Simulation summary

With r2SCAN, we obtain for substitutional niobium on the germanium site in orthorhombic Fr2GeP2 (space group Ibam, no. 72) (x_Nb = 10%) a cell spin magnetic moment of 1 Bohr magnetons and a largest atomic spin magnetic moment of 0.529 Bohr magnetons.

Calculations on substitutional cobalt on the platinum site in orthorhombic La2PtAuZn4 (space group Amm2, no. 38) (1/4 substitution) with r2SCAN yield a substitutional energy of 2.47 eV.

Calculations on a sheet of Pt3Se4Te2 (space group Cm) (1 layer) with LDA (remark: doubtful) yield a CBM depth below vacuum of 4.21 eV.

Calculations on a neutral iron monovacancy in orthorhombic FeAl2 (space group Fddd, no. 70) (supercell of 48 atoms, under iron-rich conditions) with HSE06 (remark: doubtful: it includes the strain energy of another functional's geometry) yield a defect formation enthalpy ΔH_f of 1.46 eV.

Calculations on substitutional nitrogen on the oxygen site (next to 4 Gd) in rhombohedral Gd6MoO12 (space group R-3, no. 148) (x_N = 4.17%) with PBEsol (remark: doubtful) yield an a-axis length of 9.803 Å, a cell parameter along the c axis of 9.415 Å, a ⟨d_NN⟩ (dopant site, 4-fold coordination) of 2.273 Å and a volume change per atom of -0.020 %.

Calculations on substitutional bismuth on the tin site in rhombohedral Rb2Sn2O3 (space group R-3m, no. 166) (x_Bi = 12.5%) with r2SCAN yield an a-axis length of 6.125 Å, a cell parameter along the c axis of 15.03 Å, a ⟨d_NN⟩ (dopant site, 3-fold coordination) of 2.142 Å and a volume change per atom of -0.256 %.

With HSE06+D3(BJ), we obtain for neutral oxygen in an interstitial position in triclinic In3Ga5Se4S4 (space group P1, no. 1) (32 atoms per supercell, pure elements as reference) (remark: doubtful: it includes the strain energy of another functional's geometry) a defect formation enthalpy ΔH_f of -1.57 eV.

With N12, we obtain for the trigonal LiRhSe2 (10-10) surface (space group P-3m1, no. 164) (6.5 Å thick) an electron work function of 4.98 eV.